formula  space group  functional  remark  calculated electronic band gap [eV]
Ni3Ge2O5(OH)4  P31m  hybrid DFT (HSE06)  -  3.15
Rb2UHfO6  Fm-3m  hybrid DFT (HSE06)  -  3.73
Tl3CrSb2Te6  C2/m  hybrid DFT (HSE06)  -  0.08
Li$_{4}$Br$_{3}$F  Pmn2$_{1}$  DFT (r2SCAN)  -  5.39
CdAlI4  P-1  hybrid DFT (HSE06)  -  3.22
Y$_{2}$Ir$_{3}$CuGe$_{4}$  P$\bar{4}$m2  DFT (r2SCAN)  -  0.00
SrBiRuO6  P-31c  hybrid DFT (HSE06)  -  2.07
Ba3Er2O5F2  I4/mmm  DFT (r2SCAN)  4f levels left out  4.26
Cs$_{3}$SrPb$_{2}$Cl$_{9}$  P$\bar{3}$m1  hybrid DFT (HSE06)  -  4.18
C$_{14}$H$_{9}$LaN$_{2}$O$_{10}$  P$\bar{1}$  hybrid DFT (HSE06)  -  3.40
Pa$_{2}$ClF$_{8}$  C2/m  hybrid DFT (HSE06)  -  0.00
C17H18O3S  P-1  hybrid DFT (HSE06)  -  4.51
Sc$_{6}$Cu$_{2}$Ag  Immm  DFT (r2SCAN)  -  0.00
BiGa$_{2}$OF$_{7}$  Imm2  DFT (r2SCAN)  -  5.09
La$_{9}$Co$_{2}$In$_{3}$  P$\bar{3}$m1  DFT (r2SCAN)  -  0.00
Ba$_{2}$SeO$_{5}$  I4mm  hybrid DFT (HSE06)  -  3.86